DFT results

Within r2SCAN+rVV10, the etch step F(g) → F (on its neighbour Si), with the surface's Si-Si parted (the first reaction of F• near the C-Si back bond of (*Si)2CF2; once the site has reacted with 1 F2; C in place of the reacting Si atom) on Si(100)-(2×1) passivated with one F per dimer atom (two per dimer) (1.18 nm² supercell) (remark: this method missed its lab check on barriers; a barrierless path may exist; a lower path may exist; another bond may react more easily; its electronic state is in doubt; semilocal DFT tends to lower or remove radicals' barriers; the etchant has already bound at the start; the path was followed in a higher electronic state; the saddle covers only part of the step; the saddle may be that of another motion) is found to have a reverse barrier of 0.61 eV.